Calculations on a loss peak (mostly the O-H stretch of hydrogen-bonded OH bonded to Si; the higher in wavenumber of 2 such) in the infrared difference spectrum (after less before, reacting groups only, field normal to the surface, 20 cm-1 line width) of the step Hf-O-H* + ZrCl4 → Hf-O-ZrCl3* + HCl (earlier: HfCl4 binds at O-H and loses Cl as HCl, then H2O replaces the grafted group's Cl with OH, releasing HCl (three times)) on hydroxylated α-cristobalite SiO2(101) (single silanols, 4.9 OH/nm²) (lateral cell size 1.6 nm²) with r2SCAN+rVV10 (remark: not checked against measurements; the product may have lower forms) yield an equivalent single-line IR intensity of the bleach (peak-height basis, per cell) of 380 km/mol.
Calculations on a loss peak (mostly the Si-H stretch of SiH bonded to three Si) in the infrared difference spectrum (after less before, reacting groups only, field normal to the surface, 20 cm-1 line width) of the step Si-H* + HfCl4 → Si-Cl* + HfHCl3 on (2×1)-reconstructed Si(100) surface with each dimer atom capped by a single H (lateral cell size 1.2 nm²) with r2SCAN+rVV10 (remark: not checked against measurements; this method's intensities are noisy on Si and Ge, and weak ones by twofold or more; the product may have lower forms) yield an equivalent single-line IR intensity of the bleach (peak-height basis, per cell) of 17 km/mol.